MnCd2ZnO4 in P3m1; DFT-PBEsol; heat of formation -1.16 eV atom⁻¹
Mn3Fe3Sn2N2 in P-4m2; MACE-MPA-0 (machine-learned potential); heat of formation -0.11 eV atom⁻¹
CsIF2 in R-3m; SevenNet-0 (machine-learned potential); heat of formation -1.80 eV atom⁻¹
Ag2NiSn in Fm-3m; DFT-PBEsol; heat of formation 0.14 eV atom⁻¹
Y4P2O3 in P-6m2; DFT-PBE; heat of formation -2.44 eV atom⁻¹
germanium telluride, 2D sheet; SevenNet-l3i5 (machine-learned potential) (remark: doubtful: it relaxed to a cell whose proportions differ from the given one's by over 8%); heat of formation -0.02 eV atom⁻¹
GaSe in F-43m; PBE+D3(BJ); heat of formation -0.18 eV atom⁻¹ [experimental value: GaSe (phase not stated): formation enthalpy -146.4 kJ/mol (298 K)]
Zr2Ge2SO in P4mm; DFT-PBEsol (remark: doubtful: it includes the strain energy of another functional's geometry); heat of formation -1.36 eV atom⁻¹
InGaSb2 in P3m1; PET-OMat-S (machine-learned potential); heat of formation -0.10 eV atom⁻¹
lithium metaplumbate in Cmc21; MACE-MPA-0 (machine-learned potential); heat of formation -1.54 eV atom⁻¹
FePt2Au in P4/mmm; MACE-MPA-0 (machine-learned potential) (remark: not the ground state); heat of formation -0.05 eV atom⁻¹
In5AlP6 in P-4m2; vdW-DF (remark: doubtful: it includes the strain energy of another functional's geometry); heat of formation -0.29 eV atom⁻¹